With PBEsol, we obtain for a (110)-oriented PdCuZnAl surface (space group P4mm, tetragonal) (6.4-Å-thick slab) a work function of 4.70 eV.
With SevenNet-0+D3(BJ) (machine-learned potential), we obtain for arsenic dioxide (space group Pnma, orthorhombic) a formation energy of -1.18 eV per atom. When As2O4 (phase not stated) is measured, the formation enthalpy is -734.8 kJ/mol (298 K).
With HSE06, we obtain for Ta substituting for Ti (next to 8 Fe) in Ti4Fe3Ni (space group Pmmm) (1 in 16) a substitution energy of 0.65 eV.
With WC, we obtain for a (101)-oriented HfV2Ga4 surface (space group I4/mmm, tetragonal) (16.0-Å-thick slab) a density of states within about 0.2 eV of the Fermi level of 0.603 states/eV per atom.
Calculations on antimony incorporated on the germanium sublattice (Sb_Ge) (next to 6 Hf and 3 Pd) in HfPdGe (space group P31m, trigonal) (site fraction 1/9) with HSE06 yield a density of states within about 0.4 eV of the Fermi level of 0.216 states/eV per atom.
With r2SCAN+D3(BJ), we obtain for an atomically thin sheet of ordered BiSbS1.5Te1.5 (space group P2/m, monoclinic) (1-layer-thick film) an ionization potential of 5.20 eV.
Calculations on a (010)-oriented ordered LiBr0.5I0.5 surface (space group Cm, monoclinic) (4.3-Å-thick slab) with LDA yield a calculated band gap of 5.11 eV.
With r2SCAN, we obtain for neutral antisite cobalt on the manganese sublattice (Co_Mn) in MnCo2Sn (space group P4/mmm, tetragonal) (32 atoms per supercell) a density of states within about 0.4 eV of the Fermi level of 0.617 states/eV per atom, a spin polarisation near the Fermi level of -13.16 %, a net spin moment of the cell of 42.2 μB and a largest spin moment on one atom of 3.562 μB.
Calculations on LaY2Ni4Zn2 (space group C2/m) with mBEEF yield a density of states within about 0.4 eV of the Fermi level of 0.658 states/eV per atom.
Calculations on a neutral interstitial lithium atom (Li_i) in K2MgCoH6 (space group P-3, trigonal) (30 atoms per supercell) with HSEsol yield a density of states within about 0.4 eV of the Fermi level of 0.195 states/eV per atom.
With LDA, we obtain for a (100)-oriented CaPtZnAl2 surface (space group I4mm, tetragonal) (6.2-Å-thick slab) (remark: doubtful: it includes the strain energy of another functional's geometry) a surface energy of 1.42 J/m².
With r2SCAN, we obtain for Co substituting for Al in Pt3Al (space group I4/mcm) (1 in 8) a substitution energy of 2.87 eV.